Simulation summary

formula & symmetry & functional & remark & Y$_{4}$SeS$_{3}$–Y$_{4}$TeS$_{3}$ mixing energy (Cmmm endmembers as reference) [meV atom⁻¹] \\
\hline
orthorhombic S$_{6}$SeTeY$_{8}$ & Immm, orthorhombic & LDA & doubtful: it includes the strain energy of another functional's geometry & 4.063 \\